formula; space group; system; theory; remark; result; experiment
ordered Ca₀.₅Sr₀.₅I₀.₅Cl₁.₅; R3m; -; r²SCAN; -; formation energy per atom -2.6 eV/atom; -
WO3; Pbcn; +1% uniaxial strain along [100]; BEEF-vdW; -; calculated bandgap 1.7 eV; unstrained WO3 (γ, monoclinic I): band gap 2.6 eV (298 K)
Ag₂ScBO₄; I4̄; +3.6% [100]/[001] shear strain; PBEsol; -; "total energy per atom referenced to zero strain 0.406 meV/atom; shear stress component 0.448 GPa"; -
ordered Ba₀.₅Sr₀.₅CdF₄; Cm; -; r²SCAN; -; formation energy per atom -3.3 eV/atom; -
ordered Mn₂Ga₀.₅Al₀.₅; Cmmm; ε_biax = -1.2% in the (001) plane; r²SCAN; -; "distance from gallium to the furthest atom in its first coordination sphere 2.812 Å; lattice strain Δd/d0 of the (001) planes 0.781 %"; -
ordered In₀.₅Ga₀.₅Br₃; C2; -; optB88-vdW; -; formation energy per atom -1.1 eV/atom; -
Li₂PbGeS₃Se; Cm; ε_biax = +2% in the (010) plane; PET-MAD-S 1.6 (machine-learned potential); -; V/N 22 Å^3/atom; -
Ti3Bi; P63/mmc; -; PBEsol+DMFT; -; "maximum dynamically screened moment of a d shell in the paramagnetic state 0.398 Bohr magnetons; largest instantaneous d-electron local moment 1.719 Bohr magnetons; quasiparticle mass enhancement 1/Z 1.407"; -
ordered GaSb₀.₈₇₅As₀.₁₂₅; F4̄3m; -; PBEsol; -; "maximum phonon frequency at Γ (simulation cell) 222.8 1/cm; energy relative to the composition-weighted average of GaAs and GaSb in their F4̄3m forms 13.09 meV/atom"; -
alpha-Ga₂O₃; -; uniaxially strained by +3% along [11̄00]; GFN1-xTB (tight binding); -; "total energy per atom referenced to zero strain 2.508 meV/atom; uniaxial normal stress (compression negative) 2.212 GPa"; -
MgCu₂HfTe₄; I4̄2m; -; PET-OMat-S (machine-learned potential); -; V/N 30 Å^3/atom; -
SiP; R3̄m; ε_biax = +1% in the (0001) plane; r²SCAN+D3(BJ); -; "total energy per atom referenced to zero strain 2.663 meV/atom; average in-plane stress (σxx + σyy)/2 (tensile > 0) 2.113 GPa"; -
B19 TiPd; -; +2.25% [001]/[100] shear strain; r²SCAN; -; "N(E) within ~0.2 eV of EF 1.045 states/eV per atom; average Fermi velocity 3.226 10⁵ m/s; total energy per atom referenced to zero strain 0.720 meV/atom; shear stress component 0.752 GPa"; -
GeC; R-3m; -1.5% biaxial strain in the (0001) plane; PBEsol+D3(BJ); -; V/N 12 Å^3/atom; -
HfPdAgAl; F-43m; at 10 GPa; HISS+SOC; -; V/N 16 Å^3/atom; -
LaHBrI; R3m; -; HSE06+D3; -; "D_calc 5.099 g/cm^3; mean nearest-neighbour (NN) spacing 2.771 Å; cell length a 4.155 Å; lattice constant c 22.66 Å; mean distance between the hydrogen site and the 3 closest atoms 2.399 Å"; -
GaAl3As2PSb; Pm; -; HISS; -; calculated bandgap 1.3 eV; -
Rb₃InP₂; Ibam; -; MACE-MPA-0 (machine-learned potential); -; V/N 35 Å^3/atom; -
W₂Nb; Cmcm; ε_biax = +2.4% in the (100) plane; r²SCAN; -; "N(E) within ~0.2 eV of EF 0.453 states/eV per atom; total energy per atom referenced to zero strain 28.75 meV/atom; average in-plane stress (σxx + σyy)/2 (tensile > 0) 11.07 GPa"; -
MnWPt₁₀; C2/m; -; PBEsol+SOC; not the ground state; "maximum local spin moment 3.781 Bohr magnetons; magnitude of the largest atomic orbital magnetic moment 0.038 Bohr magnetons"; -
Ni8Sn; I4/mmm; +3% biaxial strain in the (001) plane; HSE03; doubtful: the cell isn't fully relaxed; V/N 12 Å^3/atom; -
V6Mo3MnCr2; Cmmm; +2.4% uniaxial strain along [010]; PET-OMat-S (machine-learned potential); -; wavenumber of the lowest-lying optical phonon at the Brillouin zone centre (negative if imaginary) 139.1 1/cm; -
Na₂InI₃; Immm; -; PBEsol; -; K0 17 GPa; -
Cs2LiOCl; P4/mmm; -; r²SCAN; doubtful; hole effective mass (harmonic mean over directions) 1.340 m_0; -
Ta₂V₂CN; P3̄m1; -; WC; -; V/N 12 Å^3/atom; -
Cd₇S₃SeTe₃; R3m; -; SG4; doubtful: it includes the strain energy of another functional's geometry; formation energy per atom -0.4 eV/atom; -
NaRb2TlCl6; R-3; -; SG4; without LO-TO splitting; highest-frequency Γ mode without LO–TO splitting 257 1/cm; -
NbRh; P4/mmm; +2.4% [100]/[001] shear strain; vdW-DF-cx; -; wavenumber of the lowest-lying optical phonon at the Brillouin zone centre (negative if imaginary) 152.2 1/cm; -
NaLaTe₂; R3̄m; -; PET-OMat-S+D3(BJ) (machine-learned potential); -; K0 32 GPa; -
Cd₃BeS₃Te; R3m; -; WC; -; calculated minimum direct band gap 1.045 eV; -
CaMoN2; P63/mmc; -; PET-MAD-S 1.6 (machine-learned potential); -; formation energy per atom -1.1 eV/atom; -
CaScAu₂Pb₂; P3̄m1; -; HSE06; without LO-TO splitting; highest-frequency Γ mode without LO–TO splitting 199 1/cm; -